{"formula": "HfZrO4", "sg": "Cmmm", "case": "interstitial Au", "xc": "r2SCAN with HSE06 band edges", "remark": "a lower state may be missing; the carriers may be the host's own; such peaks were too low in GaN", "luminescence peak if a centre of charge -1 captures a hole radiatively [eV]": 2.01}
{"formula": "ZrSiO4", "sg": "I41/amd", "case": "Ni on Si's site", "xc": "r2SCAN with HSE06 band edges", "remark": "such peaks were too low in GaN; this method missed its lab check on levels", "luminescence peak if a centre of charge -2 captures a hole radiatively [eV]": 2.78}
{"formula": "cubic ordered In0.25Al0.75P", "sg": "P-43m", "case": "Mn at an interstitial site, atomically ordered alloy", "xc": "r2SCAN with HSE06 band edges", "remark": "a lower state may be missing; such peaks were too low in GaN", "luminescence peak if a centre of charge +1 captures a hole radiatively [eV]": 1.29}
{"formula": "cubic ordered ZnSe0.25S0.75", "sg": "P-43m", "case": "substitutional Ge on the Se site, atomically ordered alloy", "xc": "r2SCAN with HSE06 band edges", "remark": "such peaks were too low in GaN", "luminescence peak if a centre of charge -1 captures a hole radiatively [eV]": 1.31}
{"formula": "luzonite-type Ga0.75Al0.25As", "case": "substitutional C on the Al site, atomically ordered alloy", "xc": "r2SCAN with HSE06 band edges", "remark": "a charge may not be stable; such peaks were too low in GaN; this method missed its lab check on levels", "luminescence peak if a centre of charge 0 captures a hole radiatively [eV]": 1.02}
{"formula": "cubic ordered Ga0.25Al0.75P", "sg": "P-43m", "case": "substitutional Cr on the Al site, atomically ordered alloy", "xc": "r2SCAN with HSE06 band edges", "remark": "such peaks were too low in GaN; this method missed its lab check on levels", "peak photon energy emitted if electron capture by the +1 charge state is radiative [eV]": 1.29}
{"formula": "Dy2O3", "sg": "Ia-3", "case": "Re on Dy's site, on the 8a site with 6 O neighbours at a mean 2.28 Å", "xc": "r2SCAN with HSE06 band edges", "remark": "such peaks were too low in GaN", "peak photon energy emitted if electron capture by the +2 charge state is radiative [eV]": 2.19}
{"formula": "alpha-As2Se3", "case": "substitutional Li on the As site, occupying 4e with 3 Se neighbours at an average 2.42 Å", "xc": "r2SCAN+rVV10 with HSE06 band edges", "remark": "such peaks were too low in GaN", "peak photon energy emitted if electron capture by the -1 charge state is radiative [eV]": 0.69}
{"formula": "tetragonal ordered Mg0.5Zn0.5Se", "sg": "P-4m2", "case": "substitutional Re on the Mg site, atomically ordered alloy", "xc": "r2SCAN+rVV10 with HSE06 band edges", "remark": "such peaks were too low in GaN", "peak photon energy emitted if electron capture by the +2 charge state is radiative [eV]": 1.73}
{"formula": "monoclinic ordered Ga0.125Al0.875N", "sg": "Cm", "case": "Ar at an interstitial site, atomically ordered alloy", "xc": "r2SCAN with HSE06 band edges", "remark": "the carriers may be the host's own; a lower state may be missing; such peaks were too low in GaN", "peak photon energy emitted if electron capture by the +1 charge state is radiative [eV]": 2.75}
{"formula": "rhombohedral LaAlO3", "case": "substitutional Pb on the Al site", "xc": "r2SCAN with HSE06 band edges", "remark": "such peaks were too low in GaN; this method missed its lab check on levels", "luminescence peak if a centre of charge -1 captures a hole radiatively [eV]": 2.37}
{"formula": "Si2CN4", "sg": "Aea2", "case": "Re on C's site", "xc": "r2SCAN with HSE06 band edges", "remark": "such peaks were too low in GaN", "peak photon energy emitted if electron capture by the 0 charge state is radiative [eV]": 2.26}
{"formula": "1T-HfS2", "sg": "P-3m1", "case": "Ti at an interstitial site", "xc": "r2SCAN+rVV10 with HSE06 band edges", "remark": "a lower state may be missing; a charge may not be stable; such peaks were too low in GaN", "peak photon energy emitted if electron capture by the +3 charge state is radiative [eV]": 0.74}
{"formula": "cubic ordered Mg0.75Cd0.25Te", "sg": "P-43m", "case": "Pd at an interstitial site, atomically ordered alloy", "xc": "r2SCAN+rVV10 with HSE06 band edges", "remark": "a lower state may be missing; such peaks were too low in GaN", "peak photon energy emitted if electron capture by the +1 charge state is radiative [eV]": 1.94}
{"formula": "MgAl2O4 spinel", "sg": "Fd-3m", "case": "interstitial Mn", "xc": "r2SCAN with HSE06 band edges", "remark": "a lower state may be missing; an unsure finite-size correction; such peaks were too low in GaN", "peak photon energy emitted if electron capture by the +3 charge state is radiative [eV]": 3.07}
{"formula": "α-CaF2", "case": "Cr at an interstitial site", "xc": "r2SCAN with HSE06 band edges", "remark": "a lower state may be missing; an unsure finite-size correction; such peaks were too low in GaN", "luminescence peak if a centre of charge +1 captures a hole radiatively [eV]": 3.50}
{"formula": "tetragonal ordered AlSb0.5As0.5", "sg": "P-4m2", "case": "substitutional F on the As site, atomically ordered alloy", "xc": "r2SCAN+rVV10 with HSE06 band edges", "remark": "such peaks were too low in GaN", "peak photon energy emitted if electron capture by the +2 charge state is radiative [eV]": 0.44}
{"formula": "alpha-quartz SiO2", "case": "P at an interstitial site", "xc": "r2SCAN with HSE06 band edges", "remark": "a lower state may be missing; such peaks were too low in GaN", "peak photon energy emitted if electron capture by the +1 charge state is radiative [eV]": 1.51}